Simulation summary

Calculations on InAlSe$_2$ [No. 1] with r2SCAN+D4 (remark: doubtful: the cell and its end members may not have kept one structure) yield an energy of mixing from InSe and AlSe in the C2/m structure of -14.14 meV/atom.